{"formula": "pašavaite (Pd3Pb2Te2)", "xc": "r²SCAN+rVV10, from the Fermi surface", "mean plasma frequency [eV]": 3.12}
{"formula": "antimony sulfochloride", "sg": "Pna21", "xc": "G0W0 with spin-orbit coupling", "calculated band gap [eV]": 2.63}
{"formula": "LiGaSnSe4", "sg": "I-4", "xc": "DD-r²SCANH with spin-orbit coupling", "calculated band gap [eV]": 2.57}
{"formula": "Th2O3Te", "sg": "P4/nmm", "xc": "r2SCAN", "density [g/cm³]": 9.05, "energy above competing phases [meV/atom]": 0, "cohesive energy [eV/atom]": 7.32}
{"formula": "lithium aluminum disulfide", "sg": "Pna21", "xc": "r2SCAN", "density [g/cm³]": 2.05, "energy above competing phases [meV/atom]": -89, "cohesive energy [eV/atom]": 4.24}
{"formula": "KTi3TaO9", "sg": "Pmn21", "xc": "r2SCAN", "formation energy [eV/atom]": -3.18}
{"formula": "otavite (CdCO3)", "sg": "R-3c", "xc": "HSE06", "electronic permittivity": 2.97, "lowest optical vibration at Γ [cm⁻¹]": 103, "highest vibration at Γ, with the longitudinal shift [cm⁻¹]": 1592}
{"formula": "WO3", "sg": "R3c", "xc": "r²SCAN+U", "remark": "without LO-TO splitting", "highest zone-center phonon [cm-1]": 1073}
{"formula": "ordered Mg0.5Zn0.5O", "sg": "Pna21", "xc": "r2SCAN", "density-of-states mass of the electrons [mₑ]": 0.31, "electron mass in the lightest direction [mₑ]": 0.32, "electron mass in the heaviest direction [mₑ]": 0.32, "electrons' distance to the next band at their edge [eV]": 4.19, "density-of-states mass of the holes [mₑ]": 5.12, "hole mass in the lightest direction [mₑ]": 3.41}
{"formula": "RbHTeO3", "sg": "P1", "xc": "r2SCAN", "volume [Å³/atom]": 18.7}
{"formula": "CsNbO2F2", "sg": "P4/mmm", "xc": "r2SCAN", "electronic permittivity by r2SCAN": 3.82}
{"formula": "ZrSeS", "sg": "F-43m", "xc": "r2SCAN", "volume [Å³/atom]": 25.3}
{"formula": "NaCaScF6", "sg": "P3", "xc": "HSE06", "calculated band gap [eV]": 8.79}
{"formula": "AlPN2", "sg": "Pmn21", "xc": "r2SCAN", "magnetic moment [μB/atom]": 0.00}
{"formula": "Zr2Be", "sg": "I4/mcm", "xc": "r2SCAN", "density [g/cm³]": 5.88, "energy above competing phases [meV/atom]": 23, "cohesive energy [eV/atom]": 5.14, "states at Fermi level [per eV per atom]": 0.78}
{"formula": "CsNaHfF6", "sg": "F-43m", "xc": "HSE06", "calculated band gap [eV]": 9.58}
{"formula": "HfBBr", "sg": "P-3m1", "xc": "r²SCAN+rVV10", "volume [Å³/atom]": 16.5}
{"formula": "CsCl-type TlBr", "sg": "Pm-3m", "xc": "HSE06", "calculated band gap [eV]": 2.46, "experimental value": "band gap 2.68 eV (CsCl type, indirect)"}
{"formula": "ZrCuGeP", "sg": "P4/nmm", "case": "wavelength: 633, thickness: 10", "xc": "r²SCAN, for the best-conducting or the mean polarisation", "energy of the lowest plasmon for the best-conducting or the mean polarisation [eV]": 18.46}
{"formula": "beta-cobalt monoaluminide", "xc": "r2SCAN", "volume [Å³/atom]": 11.4}
{"formula": "NaNbN2", "sg": "Pnma", "xc": "r²SCAN+rVV10", "formation energy [eV/atom]": -0.97}
{"formula": "K2ZnSbCl", "sg": "P63/mmc", "xc": "HSE06", "formation energy [eV/atom]": -1.12}
{"formula": "Ca2MnAs2", "sg": "Cmc21", "xc": "HSE06", "calculated least direct gap [eV]": 2.05}
{"formula": "TiMoH3", "sg": "P4/nmm", "xc": "r2SCAN", "density [g/cm³]": 6.11, "cohesive energy [eV/atom]": 3.78, "states at Fermi level [per eV per atom]": 0.366}